First-principles data

Q: What does PET-OMAD-S (machine-learned potential) give for Ge3Sn3Se5Te (space group C2/m) (remark: without LO-TO splitting)?
A: The ω_max(Γ) is 155 cm⁻¹.

Task: estimate the DFT-PBEsol result for Y3Ni3Mg2N2 (space group R-3m) (remark: without LO-TO splitting).
Answer: ω_max(Γ) 561 cm⁻¹

Q: What does rev-vdW-DF2 give for Si2Se3 (space group P-31m) (remark: without LO-TO splitting)?
A: The ω_max(Γ) is 521 cm⁻¹.

Task: estimate the EAM (force field) result for Co3Ni5 (space group No. 25) (remark: without LO-TO splitting).
Answer: ω_max(Γ) 314 cm⁻¹

Task: estimate the PET-MAD-S 1.6 (machine-learned potential) result for BaBi2N2 (space group No. 139) (remark: without LO-TO splitting).
Answer: ω_max(Γ) 271 cm⁻¹

Q: What does DFT-PBEsol give for CaCu3O4 (space group Cmmm) (remark: doubtful; without LO-TO splitting)?
A: The ω_max(Γ) is 563 cm⁻¹.

Q: What does MACE-MPA-0 (machine-learned potential) give for TiTe5 (space group Cmmm) (remark: without LO-TO splitting)?
A: The ω_max(Γ) is 181 cm⁻¹.

Task: estimate the PET-OMat-S (machine-learned potential) result for La4ZnNi3O10 (space group No. 2) (remark: without LO-TO splitting).
Answer: ω_max(Γ) 628 cm⁻¹

Q: What does rVV10 give for Sr2InBi5 (space group No. 65) (remark: without LO-TO splitting)?
A: The ω_max(Γ) is 116 cm⁻¹.

Q: What does PET-OMat-S (machine-learned potential) give for Sc3Fe2Au (space group No. 123) (remark: without LO-TO splitting)?
A: The ω_max(Γ) is 273 cm⁻¹.

Q: What does PET-MAD-S 1.6+D3(BJ) (machine-learned potential) give for NaClF6 (space group No. 148) (remark: without LO-TO splitting)?
A: The ω_max(Γ) is 570 cm⁻¹.

Task: estimate the PET-OMat-S (machine-learned potential) result for Pt3Ti2CuAl6 (space group No. 65) (remark: without LO-TO splitting).
Answer: ω_max(Γ) 377 cm⁻¹

Q: What does MACE-MPA-0 (machine-learned potential) give for Ta3WSi2C6 (space group No. 156) (remark: without LO-TO splitting)?
A: The ω_max(Γ) is 622 cm⁻¹.

Task: estimate the SevenNet-l3i5 (machine-learned potential) result for ScGa2Al2 (space group No. 139) (remark: without LO-TO splitting).
Answer: ω_max(Γ) 285 cm⁻¹

Task: estimate the DFT-PBEsol result for TaNbN (space group No. 129) (remark: without LO-TO splitting).
Answer: ω_max(Γ) 590 cm⁻¹

Task: estimate the SevenNet-l3i5 (machine-learned potential) result for TiAu2Ga (space group No. 123) (remark: doubtful: it relaxed to a cell whose proportions differ from the given one's by over 8%; without LO-TO splitting).
Answer: ω_max(Γ) 255 cm⁻¹

Task: estimate the rVV10 result for C9H7N3OSe (space group No. 2) (remark: without LO-TO splitting).
Answer: ω_max(Γ) 3222 cm⁻¹

Task: estimate the MACE-MPA-0+D3(BJ) (machine-learned potential) result for CaLa2O4 (space group No. 227) (remark: without LO-TO splitting).
Answer: ω_max(Γ) 466 cm⁻¹

Q: What does PET-OMAD-S (machine-learned potential) give for Cd2Sn4Se5Te (space group No. 156) (remark: without LO-TO splitting)?
A: The ω_max(Γ) is 175 cm⁻¹.

Task: estimate the rVV10 result for V5CuFe4 (space group No. 123) (remark: without LO-TO splitting).
Answer: ω_max(Γ) 297 cm⁻¹

Task: estimate the SevenNet-0 (machine-learned potential) result for K2IrCl2Br4 (space group No. 139) (remark: without LO-TO splitting).
Answer: ω_max(Γ) 297 cm⁻¹

Task: estimate the DFT-PBEsol result for cubic spinel Ge2SiN4 (-2.25% biaxial strain in (001), no Poisson relaxation) (remark: without LO-TO splitting).
Answer: ω_max(Γ) 917 cm⁻¹

Task: estimate the PET-OMat-S (machine-learned potential) result for Zn10SeSTe8 (space group C222) (remark: without LO-TO splitting).
Answer: ω_max(Γ) 253 cm⁻¹

Task: estimate the SG4 result for CdInAsTe (space group No. 160) (remark: without LO-TO splitting).
Answer: ω_max(Γ) 204 cm⁻¹